DFT results

W5Co [Cmmm, no. 65] was studied in DFT-PBEsol, where its net spin moment equals 0.3 μ_B/atom. Within DFT-r2SCAN, AgMnTiSe4 [C2/m, no. 12] (at the lattice parameters of AgMnTiS4) is found to have a net spin moment of 0.0 μ_B/atom. CsRbNiCl5 [Imm2] was studied in WC, where its net spin moment equals 0.1 μ_B/atom. Within SCAN, Rb3ReH6 [Fm-3m, no. 225] is found to have a net spin moment of 0.2 μ_B/atom. SrCoPdO6 [P-31m] (+1% uniaxial strain along [0001]) was studied in DFT-PBEsol (remark: doubtful: a missing or small moment may come from starting with too little spin, or none), where its net spin moment equals 0.2 μ_B/atom. FePt5 [C2/m, no. 12] ((100) biaxial strain, ε = +2%) was studied in DFT-r2SCAN, where its net spin moment equals 0.9 μ_B/atom. Within DFT-PBEsol, KCdCrBr6 [P312] (-0.5% biaxial strain in the (0001) plane) is found to have a net spin moment of 0.3 μ_B/atom. Within DFT (LDA), Cd2Ru3O8 [C2/m, no. 12] is found to have a net spin moment of 0.0 μ_B/atom. LaFe2Pb [P6_3/mmc, no. 194] was studied in DFT (LDA), where its net spin moment equals 0.8 μ_B/atom. TiPt2CoGe2 [P-6m2, no. 187] (pressure: 6 GPa) was studied in DFT-r2SCAN, where its net spin moment equals 0.4 μ_B/atom. Within DFT-r2SCAN, Mn4FePtPd4 [P4mm, no. 99] (remark: not the ground state) is found to have a net spin moment of 2.1 μ_B/atom. PuCo2Si2 [Fmmm, no. 69] was studied in DFT-HSE06, where its net spin moment equals 0.0 μ_B/atom. Within TASK, RbMnBiCl6 [P312, no. 149] is found to have a net spin moment of 0.6 μ_B/atom. Within DFT-PBEsol, LaCr4Se8 [R-3m, no. 166] (spins antiparallel between neighbouring (10-10) planes) is found to have a net spin moment of 0.0 μ_B/atom. Within DFT (LDA), Sc2FeIr [P4/mmm] is found to have a net spin moment of 0.1 μ_B/atom. Mn3Ge [Pm-3m, no. 221] was studied in DFT-r2SCAN, where its net spin moment equals 2.3 μ_B/atom. Experimentally, Mn3Ge (D0_22, I4/mmm) has a saturation moment per atom of 0.23 μB (298 K, composition Mn3.4Ge). HfVSn2S8 [P3m1, no. 156] (ε_biax = +1% in the (0001) plane, all other strains zero) was studied in r2SCAN+D3(BJ), where its net spin moment equals 0.1 μ_B/atom. Within DFT (LDA), CrTe3Se8 [P-3m1, no. 164] is found to have a net spin moment of 0.2 μ_B/atom. Sn2VSSe5 [P3m1] was studied in rev-vdW-DF2, where its net spin moment equals 0.1 μ_B/atom. Nb6Fe7 [R-3m] was studied in DFT-PBEsol, where its net spin moment equals 0.5 μ_B/atom. Ti4WCu3 [P4/mmm] (-4.5% biaxial strain in the (100) plane) was studied in DFT (LDA), where its net spin moment equals 0.0 μ_B/atom. Within DFT-PBEsol, CoAu3Cu [C2/c] (remark: not the ground state) is found to have a net spin moment of 0.3 μ_B/atom. CsVCl3 [P63/mmc] (+1.5% biaxial strain in the (0001) plane, other dimensions held) was studied in DFT-HSE06 (remark: doubtful: the run may have ended in a false, metastable or unconverged electronic or spin state), where its net spin moment equals 0.5 μ_B/atom. Within DFT-HSE06, VRhTe [F-43m] is found to have a net spin moment of 0.7 μ_B/atom.